α-Al2O3 in R-3c, vacancy–germanium defect pair (V_O–Ge_Al), net spin 1 μB at charge +2 and 0 μB at charge +1 by DD-r2SCAN + one-dimensional multiphonon theory with HSE06 coupling (remark: one charge is never the lowest (negative U); depends on where the coupling is taken; such values missed their lab check badly, and real capture can be far faster) => direct MPE hole capture cross section at 300 K (initial charge +1) 1.9e-21 cm²
adsorbate-free hexagonal La2O3(0001), band of the rock of CH3 bonded to N (mixed with the skeletal bend at N bonded to two C and two La; the 4th highest in wavenumber of 4 such; one mode per cell) at the reacting site after the step SiMe3(NMe2) → SiMe3* + NMe2*, 1.2 nm² cell by rev-vdW-DF2 (remark: not checked against measurements; the product may have lower forms) => infrared intensity I⊥ (per cell, field perpendicular to the surface plane) 1.7 km/mol
individual Bi adatom at the Ti(0001) B-step with triangular microfacets by RPBE => ΔE(terrace → step foot) -0.410 eV
protonolysis reaction ZrF4 + (CH3)3CNH2 → Zr((CH3)3CNH)F3 + HF in the gas phase by collision-limit rate theory on PW6B95-D3(BJ)//ωB97X-D3(BJ) (remark: the same calculation in ωB97M-V missed its lab check on rates; no saddle was found, and the real rate may be far lower) => upper-bound log₁₀[k∞(100 °C)/(cm³ molec⁻¹ s⁻¹)] -23.3, upper-bound log₁₀[k∞(200 °C)/(cm³ molec⁻¹ s⁻¹)] -20.5, upper-bound log₁₀[k∞(300 °C)/(cm³ molec⁻¹ s⁻¹)] -18.7, upper-bound log₁₀[k∞(400 °C)/(cm³ molec⁻¹ s⁻¹)] -17.5
the reaction MoOF4* → MoOF3* + F* on Mo(110) precovered with 10.7 O per nm², 1.12 nm² cell by harmonic transition-state theory on r2SCAN+rVV10//rev-vdW-DF2 (remark: the same calculation in rev-vdW-DF2 missed its lab check on clean surfaces' barriers; the layer rearranges into a higher form than its reference, and a lower one may exist; an adsorbed state may be short-lived; the layer has a lower arrangement that the search missed) => log₁₀ of the forward rate constant kf (s⁻¹) at 200 °C 9.2, log₁₀ of the forward rate constant kf (s⁻¹) at 300 °C 10.0, log₁₀ of the forward rate constant kf (s⁻¹) at 400 °C 10.6
BN in F-43m, copper substitutional on boron, charge 0, spin 1, about C2v symmetry, nucleus: Cu with 4 N at 1.79 to 1.82 Å, part of the defect and with the most spin by DD-PBE0 on HSE06 geometries (remark: transition-metal guests' couplings missed their lab check; the orbital term is left out, and may be large) => ⁶³Cu anisotropic hyperfine constant b (A∥ = a + 2b) 52.3 MHz
In-Ga-O in the amorphous phase (In:Ga at. ratio 1:1), In atom (bonded to 5 O at 2.11 to 2.18 Å), defect-free, quenched sample 5 by r2SCAN with semicore states (remark: such values missed their lab check, which had only other elements; a learned potential made the glass) => C_Q(¹¹⁵In) 224 MHz
CH3CH(CH3)OH* dissociation to CH3CH(CH2)OH* and H* on the PhEt-covered Ru(0001) surface (1.3 PhEt/nm²), 1.59 nm² cell, PhEt: ethylbenzene by harmonic transition-state theory on optB88-vdW//rev-vdW-DF2 (remark: the same calculation in rev-vdW-DF2 missed its lab check on clean surfaces' barriers; any barrier to entering the layer is left out; may be too fast, as any rise to the separated fragments isn't counted) => decadic logarithm of the reactive sticking coefficient at 300 °C in the absence of blocking by the layer -3.0
MgO, platinum substitutional on magnesium, charge -1, spin 1/2, about D4h symmetry, nucleus: O with 5 Mg at 1.99 to 2.13 Å and 1 Pt at 2.25 Å, 2.25 Å from the atom with the most spin, mean of 4 alike by r2SCAN on HSE06 geometries (remark: in a test radical the isotropic part was over 25% off the all-electron value) => isotropic ¹⁷O HFCC -68.9 MHz, electron–nuclear dipolar coupling constant T for ¹⁷O (A∥ = A_iso + 2T) -12.4 MHz
GaP, vacancy on the gallium sublattice, net spin 2 μB at charge -1 and 1 μB at charge -2 by DFT (r2SCAN) (remark: this method missed its lab check) => charge-state transition level (-/2-) referenced to the VBM 0.64 eV, charge-state transition level (-/2-) under the CBM 1.20 eV
CHCN* → CH* + CN* on Co/Si-terminated CoSi2(110) by harmonic transition-state theory on r2SCAN+rVV10//rev-vdW-DF2 (remark: the same calculation in rev-vdW-DF2 missed its lab check on barriers; the barrier may be too low, as DFT didn't follow the whole path) => log₁₀ of the forward rate constant kf (s⁻¹) at 200 °C -1.1, log₁₀ of the forward rate constant kf (s⁻¹) at 300 °C 1.3, log₁₀ of the forward rate constant kf (s⁻¹) at 400 °C 3.1, log10 of the site-normalized backward rate constant in s⁻¹ at unit coverages, 300 °C 2.3
AlN, hydrogen–titanium defect pair (H_i–Ti_Al), net spin 0 μB at charge +2 and 1 μB at charge +1, in a metastable form at charge +2 by HISS (remark: one charge is never the lowest (negative U); the pair isn't bound at some charges; such barriers missed their lab check, and real ones can be far lower) => nonradiative electron capture barrier in the Marcus approximation, charge state +2 before capture 2.18 eV, classical barrier for hole capture at charge state +1 (configuration-coordinate diagram) 0.75 eV, Marcus activation energy for hole capture by the defect in charge state +1 0.64 eV